1. V2O5 in P41: r²SCAN+U modulus of elasticity in shear 17 GPa, Young's modulus E 41 GPa